r2SCAN predicts that ordered In₀.₄Al₀.₆P₀.₈Sb₀.₂ (Cm) has a lattice constant a of 13.44 Å, a lattice constant b of 4.091 Å, a lattice constant c of 9.990 Å, a density of 3.846 g/cm³, a mean distance to the nearest neighbour of 2.433 Å and a β of the conventional cell of 119.0 °.
r2SCAN predicts that Sn₂Co (I4/mcm) has a lattice constant a of 6.311 Å, a lattice constant c of 5.427 Å, a density of 9.107 g/cm³ and a mean distance to the nearest neighbour of 2.714 Å. In experiments on it, a = 6.361, c = 5.452 Å (C16 (CuAl2 type), X-ray diffraction).
r2SCAN gives Al₄In₂P₃Sb₃ (P3m1) a lattice constant a of 4.209 Å, a lattice constant c of 20.73 Å, a density of 4.154 g/cm³ and a mean distance to the nearest neighbour of 2.499 Å.
r2SCAN predicts that InSb has a lattice constant a of 6.558 Å, a density of 5.571 g/cm³, a mean distance to the nearest neighbour of 2.840 Å and a mean distance from In to its 4 nearest neighbours of 2.840 Å. When it is measured, a = 6.479 Å (zincblende) and the density is 5.789 g/cm³ (cubic, single crystal, 298 K).
PBEsol predicts that AlGdTe₂ (P1) has a lattice constant a of 4.185 Å, a lattice constant b of 4.287 Å, a lattice constant c of 6.125 Å, a density of 7.066 g/cm³, a mean distance to the nearest neighbour of 2.843 Å and a mean distance from Gd to its 9 nearest neighbours of 3.153 Å.
r2SCAN+D3(BJ) predicts that cinnabar (HgS) (+0.8% biaxial strain in the (11-20) plane) has a lattice constant a of 4.198 Å, a lattice constant c of 9.626 Å, a density of 7.941 g/cm³, a mean distance to the nearest neighbour of 2.378 Å, a shortest distance from S to its first shell of neighbours of 2.378 Å and a longest distance from S to its first shell of neighbours of 2.379 Å. As measured, unstrained HgS (trigonal, red, P3121) has a density of 8.1 g/cm³ (293 K). As measured, unstrained HgS (α, cinnabar, P3121) has a = 4.149, c = 9.495 Å.
r2SCAN predicts that OsSi₄P₄ (P1) has a lattice constant a of 4.963 Å, a lattice constant b of 5.637 Å, a lattice constant c of 6.191 Å, a density of 4.663 g/cm³ and a mean distance to the nearest neighbour of 2.274 Å.
r2SCAN gives SrCsH₂F (P4/mmm) a lattice constant a of 4.846 Å, a lattice constant c of 4.767 Å, a density of 3.583 g/cm³, a mean distance to the nearest neighbour of 2.602 Å, a shortest distance from F to its first shell of neighbours of 2.383 Å and a longest distance from F to its first shell of neighbours of 2.383 Å.